DFT results

Compound; Symmetry; Case; Theory; Remark; Ionization energy [eV]
AlAg2Mn2S6; -; (010) film, ≈10-Å-thick layer, indices in the ordered crystal's lattice basis; HSE06; doubtful: the cells may be in different spin or electronic states, so their differences needn't come from the stated change; 5.9
In5P2As3; I-4m2; (100) surface, 8.5 Å film; PBEsol; -; 5.0
NaZnAsO4; I-4; (100) surface, 7.7 Å film; LDA; -; 7.1
perovskite GaYO3(001) surface; Pnma, No. 62; 10.5 Å thick; GAM; -; 6.0
Al4GaP2As3(100) surface; Imm2, No. 44; 5.9 Å thick; PBEsol; -; 5.4
trilithium arsenide (Li3As); P63/mmc, No. 194; (0001) slab, 15.6 Å thick; rev-vdW-DF2; -; 3.1
Tl2BeSiTe4; -; (100) film, ≈8-Å-thick layer, indices in the ordered crystal's lattice basis; PBEsol; -; 5.3
At2Br; C2, No. 5; sheet, 3 layers thick; LDA; -; 6.2
AgGe2As3; Cc; (010) surface, 12.2 Å film; vdW-DF-cx; -; 4.7
TlHCl2; P21/m; sheet, 2 layers; LDA; -; 6.6
Ge3Se2Te(010) surface; P21/m, No. 11; 10.1 Å thick; HSE06; -; 4.9
SnPb2S2Te(10-10) surface; P-3m1, No. 164; 3.7 Å thick; SCAN+rVV10; doubtful: the cell's symmetry or starting geometry may have kept it from a lower structure; 4.2
SnPb2S3(100) surface; Immm, No. 71; 8.3 Å thick; LDA; -; 4.5
InGa4N2As3; R3m; (11-20) surface, 7.4 Å film; HSEsol; -; 5.3
HgCaBr2(11-20) surface; R-3m, No. 166; 4.1 Å thick; LDA; -; 5.3
Au2SrSiSe4(100) surface; I222, No. 23; 13.1 Å thick; HISS; -; 6.3